Calculated properties

r2SCAN meta-GGA predicts that the oxygen-phosphorus pair (O_C–P_C) in 4H-carborundum in P63mc (4H phase, q = +1, C lattice site with 4 C–Si distances of 1.89 Å) has a Bader effective charge of an individual Si atom at a distance of 4.2 Å from the defect center of 2.75 e, a Bader effective charge of an individual C atom at a distance of 4.4 Å from the defect center of -2.66 e and a Bader effective charge of an individual C atom at a distance of 4.7 Å from the defect center of -2.72 e.
r2SCAN meta-GGA gives cubic CsHgCl3 (r2SCAN-optimized geometry) (remark: without dispersion, so weakly bound layers or chains may lie too far apart; its Fermi surface is small, so slight doping could change this greatly; it has a gap, or nearly one, in some functional, so may be no metal) a G/A (ballistic) across (001) of 0.00894 ×10¹⁵ S/m², a G/A (ballistic) across (110) of 0.00976 ×10¹⁵ S/m² and a G/A (ballistic) across (111) of 0.00984 ×10¹⁵ S/m².